A surface Hf atom (bonded to 6 O; 2.1 Å below the adsorbate-free surface's top heavy atom) beside reacted Ta(NtBu)(NEt2)3 (turned into C16H40N4Ta (with H from the slab, on O)) on hydroxylated m-HfO2(-111) with terminal and bridging OH coverages of 2.3 and 2.3 nm⁻² (coverage 0.57 per nm²) was studied in r2SCAN on r2SCAN+rVV10 geometries (remark: other products may be lower; less sure, as electrons probably drifted into a level that the hole pulls down), where its final-state Bader charge of Hf, including the core-hole charge equals 2.71 e.